First-principles data

* La6B2C3Br3 (P2/m): r2SCAN meta-GGA calculated band-gap energy 0.00 eV
* Nb2TeI3 (C2/m): r²SCAN+rVV10 formation enthalpy -0.59 eV per atom
* cubic cesium hexafluorozirconate (Fm-3m, no. 225): r2SCAN meta-GGA net magnetic moment μ 0.00 μB/atom
* cubic Ag3AuTe2 (I4132, no. 214): r²SCAN+rVV10 formation enthalpy -0.08 eV per atom
* monoclinic IrTeI (C2/m, no. 12): r²SCAN+rVV10 crystallographic density Dx 8.71 g/cm³, atomisation energy per atom 4.07 eV per atom
* orthorhombic antimony sulfochloride (Pnma, no. 62): HSE06+D3 V/N 23.9 Å3/atom
* triclinic SrTiCl6 (P1, no. 1): r²SCAN+rVV10 net magnetic moment μ 0.00 μB/atom
* tetragonal Cs2Hf2TaF15 (P4/m, no. 83): r2SCAN meta-GGA V/N 24.3 Å3/atom
* La2CBr2 (R-3m): rev-vdW-DF2 crystallographic density Dx 5.34 g/cm³, decomposition energy ΔEd (compound minus competing phases) 155 meV atom⁻¹
* SCl (Aea2): r²SCAN+rVV10 principal EFG component Vzz at Cl 34.61 10²¹ V/m², ηQ(Cl) 0.09, pure quadrupole resonance frequency of ³⁵Cl 34.23 MHz, ³⁵Cl nuclear quadrupole coupling constant 68.36 MHz
* monoclinic Zn2H4C(CO3)2 (Cm, no. 8): r2SCAN meta-GGA crystallographic density Dx 2.76 g/cm³, decomposition energy ΔEd (compound minus competing phases) 104 meV atom⁻¹, atomisation energy per atom 4.54 eV per atom
* CeNd2TiO7 (Cmc21): r2SCAN meta-GGA V/N 13.7 Å3/atom
* tetragonal BaPd2Sb2 (I4/mmm, no. 139), element: Sb: a learned potential, harmonic, on a structure that the potential relaxed and DFT didn't frequency of the softest zone-centre optic mode with a machine-learning interatomic potential (negative when imaginary) -36 cm-1, highest Γ-point phonon frequency without LO-TO splitting (machine-learning potential) 176 cm-1, lowest vibrational wavenumber among modes that double the unit cell (machine-learned force field, negative when imaginary) -31 cm-1, frequency of the most unstable phonon mode with a machine-learned interatomic potential (negative, or 0 if all modes are stable) -36 cm-1, highest phonon frequency from a machine-learned interatomic potential 176 cm-1
* orthorhombic Rb3AuSn4 (Imm2, no. 44): r²SCAN with spin-orbit coupling fraction of the CBM spin texture along a single axis (r2SCAN) 60 %, r2SCAN spin splitting at the conduction band minimum 10 meV, VBM spin splitting (r2SCAN) 6 meV, Rashba coupling strength αR at the bottom of the conduction band in r2SCAN 0.24 eV Å, valley splitting energy at the top of the valence band with the r2SCAN meta-GGA 6 meV
* monoclinic PdZr2S4 (Pm, no. 6): r²SCAN, averaged at 300 K average effective mass of holes 0.83 m_e
* tetragonal HfCuGeAs (P4/nmm, no. 129): phonons alone in PBEsol, at 300 K 300 K mean free path of conduction electrons 23.2 nm
* tetragonal CaBe2Si2 (I4/mmm, no. 139): DFT (PBEsol) formation enthalpy -0.28 eV per atom
* Zn2Si2O3(PO4)2 (C2): r²SCAN, of the electrons alone, at long wavelengths refr. index 1.536, optical anisotropy Δn 0.014
* SrPtS (Cmc21): r2SCAN meta-GGA formation enthalpy -1.37 eV per atom
* InBF4 (F-43m): r²SCAN+rVV10 net magnetic moment μ 0.00 μB/atom
* rhombohedral YZnPO (R-3m, no. 166): r2SCAN meta-GGA electron density-of-states effective mass 2.862 m_e, minimum directional electron effective mass 0.744 m_e, largest principal value of the conduction-band effective mass tensor 1.301 m_e, vertical energy gap from the conduction band edge to the next band up 1.04 eV, valence-band DOS effective mass 1.357 m_e, hole effective mass in the lightest direction 0.342 m_e
* hexagonal Cs2Os3Ge3 (P-6m2, no. 187): the learned potential PET-MAD, at its own relaxed structure and not DFT's MLIP-relaxed volume 26.97 Å3/atom, E_f (MLIP energies, MLIP-relaxed geometries) 0.021 eV per atom, formation energy with respect to competing phases, with relaxations and energies from the same ML interatomic potential 197 meV atom⁻¹
* rhombohedral La4O2N2Se (R3m, no. 160): r2SCAN meta-GGA net magnetic moment μ 0.00 μB/atom
* LaZrP2 (R-3m): a learned potential, quasi-harmonic to first order, on a structure that the potential relaxed and DFT didn't αc (300 K, MLIP) 5.0 ppm/°C